When Hf2N6TaZr3 (C2/m) is calculated with r2SCAN, the ε1 at 633 nm is -18 and the imaginary part of the dielectric function at 633 nm is 3.5.

We ran r2SCAN on AlMg4Sr (Pmma) and found that its ε1 at 633 nm is -19 and its imaginary part of the dielectric function at 633 nm is 27.

When Ga4PdPt3Y2 (P-4m2) is calculated with r2SCAN, the ε1 at 633 nm is -8.2 and the imaginary part of the dielectric function at 633 nm is 12.

When Au3GaZn (P2_1/m) is calculated with r2SCAN, the ε1 at 633 nm is -23 and the imaginary part of the dielectric function at 633 nm is 21.

We ran r2SCAN on Au3Pd (I4/mmm) and found that its ε1 at 633 nm is -6.0 and its imaginary part of the dielectric function at 633 nm is 14.

We ran r2SCAN on Ca2Si3Zn (Imm2) and found that its ε1 at 633 nm is 4.0 and its imaginary part of the dielectric function at 633 nm is 11.

We ran r2SCAN on GeSnTm (Cmcm) and found that its ε1 at 633 nm is -2.2 and its imaginary part of the dielectric function at 633 nm is 18.

When Al9BaRh2 (P6/mmm) is calculated with r2SCAN, the ε1 at 633 nm is 13 and the imaginary part of the dielectric function at 633 nm is 38.

We ran r2SCAN on CuHf4Zr (P4/mmm) and found that its ε1 at 633 nm is -7.5 and its imaginary part of the dielectric function at 633 nm is 18.

We ran r2SCAN on Ga2IrMg8 (C2/m) and found that its ε1 at 633 nm is -9.8 and its imaginary part of the dielectric function at 633 nm is 29.

When ScZn3 (Cmcm) is calculated with r2SCAN, the ε1 at 633 nm is -9.6 and the imaginary part of the dielectric function at 633 nm is 17.

When Al3Zn4 (C2/m) is calculated with r2SCAN, the ε1 at 633 nm is -41 and the imaginary part of the dielectric function at 633 nm is 37.